formula	symmetry	system	functional	valence band maximum below the vacuum level [eV]
ZnGeN2 (zinc germanium nitride)	R3m	(11-20) facet, thickness t = 8.1 Å	DFT (r2SCAN)	5.55